First-principles data

Formula & Case & Method & Mean distance from Na to 3 O neighbours (for the defect's Na) [Å] \\
\hline
wurtzite ZnO & Na replacing Zn paired with an O vacancy, charge -1, Cs symmetry & HSE06 at r2SCAN's lattice & 2.171 \\